Computed values

AsBaBiMg2 [#156]
functional: GGA-PBEsol
mean electron effective mass: 0.09 m_e

Ag3SO4F [P-43m], -3% uniaxial strain along [110]
functional: GGA-PBEsol
volume: 13.6 Å³/atom